DFT results

Si(100) (2×1) reconstructed surface with every dimer atom capped by one H, reaction SiHCl3 → SiHCl2* + Cl* (opening one of the surface's Si-Si bonds), 1.18 nm² cell / r²SCAN+rVV10 (remark: this method missed its lab check on barriers; a lower path may exist) / activation barrier from the adsorbed state: 2.45 eV / saddle-point energy relative to the isolated reactants: 2.16 eV
InP(110) slab, initially bare, with Cl surface coverage of 10.9 atoms per square nanometre, 1.47 nm² cell / r²SCAN+rVV10 (remark: a rebuilt layer, which a real surface needn't reach; from a provisional projection) / mean ICOHP in the starting surface of the indium–phosphorus back bonds that remain intact, surface In subsequently bonded to 1 added Cl: -4.35 eV / ⟨ICOHP⟩ of intact In–P backbonds, after modification, surface In with 1 added Cl: -4.62 eV
molecule of C4H6O6 in an aqueous environment, singlet, protonated at alcohol O ×2 and carboxyl O ×2; ligand, in any protonation state: L-tartrate / B3LYP-D4/C-PCM with no outer waters / largest harmonic vibrational wave number ν̃: 3710 1/cm
dimolybdenum carbide (Pbcn), vacancy-assisted aluminum migration, on Mo's site, paired with a vacancy of Mo, axes a < c < b / PBEsol on r²SCAN geometries (remark: not checked against measurements) / impurity–vacancy binding energy (positive if attractive): 0.09 eV
reaction MoCp(CO)* → Mo(Cp)* + CO* on Mo(110) / rev-vdW-DF2 / r(Mo···C) of the scissile bond in the transition structure: 3.48 Å / transition-state imaginary-mode wavenumber with immobile slab atoms, sign dropped: 87 1/cm / net charge on the adsorbate at the saddle point (Bader partitioning): -0.61 e / ZPE(TS) − ZPE(reactant state): 0.11 eV
a 5-atom Ir cluster on Ru(0001), unreacted with the surface / r²SCAN+rVV10 (remark: this method missed its lab check; a larger cell may hold a lower, longer shape) / energy of the heaped or upright form less the flat-lying form: 1.45 eV
C54 titanium digermanide, r2SCAN structure, axes a < b < c / LAK + Boltzmann transport with a constant mean free path (remark: the same calculation in r2SCAN missed its lab check; the mean Hall coefficient's sign depends on the scattering that is assumed) / initial slope dρ_H/dB of the ordinary Hall resistivity for B ∥ a at 295 K (negative if electron-like): 2.27 ×10⁻¹⁰ m³/C / weak-field ordinary Hall coefficient at 295 K with the magnetic field along the b axis: 1.72 ×10⁻¹⁰ m³/C / low-field ordinary Hall coefficient RH at 295 K for B ∥ c: 1.23 ×10⁻¹⁰ m³/C / direction-averaged ordinary low-field Hall coefficient RH at 295 K (negative for electrons): 1.74 ×10⁻¹⁰ m³/C
HfO2:Sr (Pca2₁, 3.12% cation-site substitution, 1.56% of O sites vacant for charge balance), (111) film at +1% biaxial strain, one quasi-random Hf31SrO63 cell, uniform polarization reversal through the tetragonal structure / DFT (LDA) (remark: the same calculation in r2SCAN+rVV10 missed its lab check; the tetragonal structure is distorted; real films switch at far lower fields) / Ec (intrinsic, max. path slope, forward): 15.4 MV/cm / intrinsic coercive field from the maximum slope of the switching path, backward: 8.9 MV/cm
5-atom aluminum cluster on the (111) surface of silver, lowest form found, unreacted with the surface / RPBE (remark: the same calculation in r2SCAN+rVV10 missed its lab check) / binding energy per atom relative to isolated adatoms (positive = bound): 0.69 eV / single-atom removal energy, referenced to an isolated adatom on the surface: 1.06 eV / ΔE per atom relative to bulk metal: 0.44 eV / E_bind per atom, free-atom reference (positive = stable): 2.72 eV / E_3 + E_2 − EN (adsorbed clusters, N the total number of atoms): 1.38 eV
gaseous WF5Cl⁺, doublet, cation of: chloropentafluorotungsten / ωB97X-D3(BJ) / Hirshfeld spin population on the Cl atom: 0.97
amorphous InGaZnO4 (cooled at 270 K/ps), O atom (bonded to 2 In and 1 Ga at 1.86 to 2.16 Å), defect-free, quenched sample 3 / r²SCAN with semicore states (remark: such values missed their lab check; a learned potential made the glass) / ¹⁷O quadrupole coupling C_Q (eQV_zz/h): 5.46 MHz
wurtzite Al0.67Sc0.33N containing 50 at.% gallium relative to total cations, stress-free, one quasi-random Ga24Sc16Al8N48 cell, lowest unconstrained path found for polarization reversal in 48 formula units / HSE06 on r²SCAN+rVV10 geometries (remark: not checked against measurements) / activation barrier for ferroelectric switching: 73.7 meV per formula unit
gallium oxide (C2/m), β-gallia-type structure, axes b < c < a, β = 104°, in compression along [010], other stresses relaxed / DFT-r2SCAN / lateral strain in the [100] direction at 0.8% axial compression: 0.4 % / lateral strain in the [100] direction at 2% axial compression: 1.0 % / lateral strain in the [100] direction at 4% axial compression: 2.0 % / lateral strain in the [100] direction at 6% axial compression: 3.1 % / lateral strain in the [100] direction at 8% axial compression: 4.2 % / lateral strain in the [100] direction at 10% axial compression: 5.2 %
amorphous Al2O3 with 7.2×10¹⁴ OH/cm², reaction OH* + BuNH2 → C4H10N* + H2O (BuNH2 = butylamine), 1.11 nm² cell, gas at 10 Pa / transition-state theory on HSE06-D3(BJ)//r²SCAN+rVV10 (remark: not checked against measurements; one patch of a glass that a learned potential made; the slab has a lower form) / Arrhenius activation energy for desorption of the gaseous product at 250 °C: 0.65 eV / common logarithm of k_des in s⁻¹ for the volatile product at 250 °C: 10.2
AlCl(AsH3)(g) dissociating to AlCl(g) and AsH3(g) / CCSD(T)//ωB97X-D3(BJ) (remark: not checked against measurements) / 0 K bond dissociation energy: 0.04 eV
PdBi (P63/mmc), r2SCAN structure / r²SCAN + Boltzmann transport with a constant relaxation time (remark: this method missed its lab check on Hall coefficients for a constant mean free path) / initial slope dρ_H/dB of the ordinary Hall resistivity for B ∥ a at 295 K (negative if electron-like): -0.904 ×10⁻¹⁰ m³/C / low-field ordinary Hall coefficient RH at 295 K for B ∥ c: -1.62 ×10⁻¹⁰ m³/C / direction-averaged ordinary low-field Hall coefficient RH at 295 K (negative for electrons): -1.14 ×10⁻¹⁰ m³/C
gas-phase reaction Al(allyl)Cl2 → AlCl2 + allyl / a collision-limit estimate on PBE0-D3(BJ) (remark: not checked against measurements) / upper-bound log10 k(p→∞) at 200 °C, with k in s⁻¹: -10.6 / upper-bound log10 k(p→∞) at 300 °C, with k in s⁻¹: -5.5 / upper-bound log10 k(p→∞) at 400 °C, with k in s⁻¹: -1.9
amorphous HfO2 with 6.7 OH per nm², inhibitor layer of butylamine (bound by BuNH2 + OH* → C4H10N* + H2O), 1.19 nm² cell / r²SCAN+rVV10 (remark: this method missed its lab check on layers' densities and losses; one patch of a glass that a learned potential made; the full layer is unfavourable at 200 °C and 100 Pa) / incremental reaction energy per molecule from 3.3 to 4.2 molecules per nm²: 0.42 eV / incremental reaction energy per molecule from 4.2 to 5 molecules per nm²: 1.11 eV
H-covered (0001) face of 4H-SiC, reaction SiH4(g) + H* → SiH3* + H2(g) (exchange with a surface group; the molecule's Si atom gives one of its own H atoms to the leaving group, and takes the surface's) at a surface Si atom, 0.98 nm² cell / ωB97M-V//r²SCAN+rVV10 (remark: not checked against measurements; the saddle covers only part of the step) / activation energy from the adsorbed state: 2.51 eV / energy of the transition state above the separated reactants: 2.34 eV / Eb,rev referenced to the adsorbed products: 0.54 eV / overall energy barrier including desorption (largest rise from any state to a later one): 2.51 eV
(Al, F) co-substituted perovskite SrHfO3 (1 Al on Hf sites and 1 F on O sites per 8 formula units), lowest arrangement found, stress-free, space group P1, pseudocubic axes a ≤ b ≤ c, single domain at 0 K and fixed strain / r²SCAN+rVV10 with PBEsol's Born charges and ε∞ (remark: not checked against measurements) / large-signal εr (E ∥ c, ±1 MV/cm): 29.9 / field-induced polarization at 1 MV/cm along c (stiffer field polarity): 2.56 μC cm⁻² / capacitive energy density on charging to 1 MV/cm along +c or −c, whichever is dielectrically stiffer: 1.27 J/cm³ / field-induced polarization at 1 MV/cm along c (softer field polarity): 2.56 μC cm⁻² / U_stored (E = 1 MV/cm, E ∥ c, softer polarity): 1.28 J/cm³
an adlayer of OH on Al/Sc-terminated Al3Sc(111), 1.16 nm² cell / rev-vdW-DF2 (remark: the surface itself rearranges; at best metastable in rev-vdW-DF2) / work function Φ at 15.5 nm⁻²: 3.00 eV
O at an interstitial site in amorphous In-Ga oxide (In:Ga = 3:1 at. ratio), charge 0, as a peroxide ion, with O bonded to In at 2.18 Å, In at 2.20 Å, In at 2.37 Å, and O bonded to Ga at 2.14 Å, In at 2.19 Å / DFT-r2SCAN (remark: a learned potential made the glass) / internuclear separation of the bonded O–O pair: 1.452 Å / highest harmonic wavenumber of the defect with the host atoms frozen: 933 1/cm / avg. Bader charge per atom of that O: -0.70 e
O atom loss from gas-phase HfO2⁻ to give HfO⁻ / ωB97M-V//ωB97X-D3(BJ) (remark: not checked against measurements) / D(0 K): 6.82 eV
the gas-phase dissociation GeCl2(py)⁺ → GeCl(py)⁺ + Cl, py: pyridine / ωB97M-V//ωB97X-D3(BJ) (remark: not checked against measurements) / D(0 K): 1.79 eV